Simulation summary

* non-crystalline La2Si2O7, one H2O molecule, at one cell's bottleneck, in a ring of 2 La, 3 Si and 5 O atoms, centred 1.29 Å from the nearest atom of the undisturbed glass, closest contact H to O 1.82 Å: PBE0-D3(BJ) on r2SCAN+rVV10 geometries (remark: not checked against measurements; a learned potential made the glass; bonds of the glass change; for the intact gas, which may also react with the glass; a lower path may be missing; counted from a lower form of the glass) percolation barrier for diffusion through the glass, measured from the deepest site 2.09 eV